Computed values

Ti3Ir2CuGa2Al (#38); r2SCAN meta-GGA; Vzz(Cu): 1.90 ×10²¹ V/m²; Cu quadrupolar asymmetry parameter ηQ: 0.33; Cu quadrupolar coupling magnitude: 10.1 MHz; max. NQR freq. (Cu): 5.13 MHz; Vzz(Ga): 6.21 ×10²¹ V/m²; Ga quadrupolar asymmetry parameter ηQ: 0.64